Crystal & Space group & Theory & Bulk modulus B0 [GPa] & measured \\
\hline
AgK5O2Po & P4/mmm, no. 123 & PET-MAD-S 1.6 (machine-learned potential) & 23 & - \\
Cu5Pt & P2/m, no. 10 & vdW-DF2 & 113 & - \\
TiNi5 & P63/mmc & PBEsol & 213 & - \\
gamma-titanium aluminide & - & r2SCAN & 121 & TiAl (γ, P4/mmm): bulk modulus = 111 GPa \\
InRuTiSc & P4mm, no. 99 & PET-MAD-S 1.6 (machine-learned potential) & 89 & - \\
Sn2Hf3 & P4/mbm, no. 127 & optB88-vdW & 108 & - \\
W3MoS6Se2 & P3m1 & rVV10 & 57 & - \\
GaAlPt2Ca & P4/nmm, no. 129 & PBEsol & 120 & - \\